Computed values

Formula, Symmetry, Theory, Highest plasma frequency ω_p in any direction [eV], "ω_p,max/ω_p,mid"
Na2BaNiSi3, Cmcm, r2SCAN+rVV10, 4.47, 1.7
tungsten rhenium telluride (WReTe2), "P-4m2, tetragonal", r2SCAN+rVV10, 3.67, 1.0
lithium zirconium telluride (LiZr5Te4), "I-4, tetragonal", r2SCAN+rVV10, 2.66, 1.3
Zr-Ir-Sn compound ZrIrSn, "P-62m, hexagonal", r2SCAN+rVV10, 4.79, 5.8